Compound  Symmetry  Case  Theory  Remark  Result  experiment
C15 TiCo2  -  hafnium replacing titanium (Hf(Ti)), 1 in 8  r2SCAN  -  a 6.607 angstrom; mean dopant–neighbour distance over the 16 closest atoms 2.805 angstrom; ΔV/V (per-atom volumes) 1.338 %  -
Sc2Te3  Fddd  (100) surface, 4.1 Å film  HSEsol  -  electron affinity (EA) 4.0 eV  -
Na2LiLu3Rh3Sb3  No. 44  -  HSE06  -  calculated electronic band gap 0.6 eV  -
orthorhombic AgGaSe2  -  -  PBEsol  -  formation enthalpy -0.4 eV per atom  AgGaSe2 (I-42d): formation enthalpy = -239.4 kJ/mol, or -0.6203 eV/atom (298 K, EMF)
ZrW2Cr2MoN6  P312  -  PBEsol  -  density of electronic states g(E) within roughly 0.4 eV on either side of the Fermi level 0.560 states/eV per atom  -
nickel gallium oxide (Ni2GaO4)  No. 141  zinc replacing gallium (Zn(Ga)), 1 in 4  HSE06  doubtful: it includes the strain energy of another functional's geometry  substitution energy E_sub 1.9 eV  -
barium scandium oxide (BaScO3)  No. 221  hafnium replacing scandium (Hf(Sc)), 1 in 8  LDA  -  density of electronic states g(E) within roughly 0.4 eV on either side of the Fermi level 0.923 states/eV per atom  -
B4PAsSb2  No. 160  (11-20) surface, 8.7 Å film  HSE06  -  calculated lowest direct bandgap 1.203 eV  -
Sr3Ca4Zn  P4/mmm  -  r2SCAN  -  density of electronic states g(E) within roughly 0.4 eV on either side of the Fermi level 1.096 states/eV per atom  -
hafnium titanium chromium nitride (Hf2TiCrN4)  No. 119  iron replacing chromium (Fe(Cr)), 1 in 4  r2SCAN  -  DOS spin polarization near EF 8.97 %  -
wurtzite SiC  -  tungsten replacing silicon (W(Si)), 1 in 36  r2SCAN  -  a 3.088 angstrom; lattice constant c 5.059 angstrom; mean dopant–neighbour distance over the 4 closest atoms 2.035 angstrom; ΔV/V (per-atom volumes) 1.045 %  -
IrSF  No. 160  selenium replacing sulfur (Se(S)), 1 in 16  HSE06+D3(BJ)  -  calculated widest gap in the density of states around EF 2.354 eV; calculated HOMO-LUMO gap 2.354 eV  -
intermetallic HoNi4Au  No. 216  iron replacing nickel (Fe(Ni)), 25% Fe  PBEsol  -  highest spin magnetic moment among all atomic sites 3.712 μB  -
intermetallic Fe7GaAl4  No. 164  (10-10) surface, 7.0 Å film  mBEEF  doubtful: the cells may differ in a second way, such as a distortion that only some of them made, so their differences needn't come from the stated change  magnetization M 1.4 μB per atom  -
intermetallic Mg3LaY2Ag3  No. 38  -  r2SCAN  -  formation enthalpy -0.3 eV per atom  -
B2 RuAl  -  -  AM05  -  density of electronic states g(E) within roughly 0.4 eV on either side of the Fermi level 0.766 states/eV per atom  -